crystal & system & theory & remark & initial-state O 1s binding-energy shift (relative to its element's mean in the defect-free film) [eV] & initial-state O 1s binding-energy shift (relative to the same atom without the defect) [eV] \\
\hline
amorphous InGaZnO4 of low density (4.75 g/cm³) & O atom (bonded to 1 Ga and 2 Zn; 3.87 Å from the defect) at interstitial H (charge -1; as H on metal; nearest metals Ga at 1.6 Å, Ga at 2.0 Å, Ga at 2.8 Å, Zn at 3.3 Å and In at 3.4 Å) & r2SCAN & not checked against measurements; a learned potential made the glass; usually not the lowest form at this charge; without the cell's charged background, about 0.2 eV higher per unit of positive charge; with the core hole its sign may differ & -0.16 & -0.08 \\